We ran r²SCAN with HSE06 band edges on a Nb-on-Hf substitution (Nb$_\text{Hf}$) in Hf$_{3}$TiO$_{8}$ (space group I-42m) (4d position, fractional coordinates 0, 0.5, 0.25) (remark: further charges may be stable) and found that its average vibrational quantum for hole capture by a center of charge 0 is 79 meV.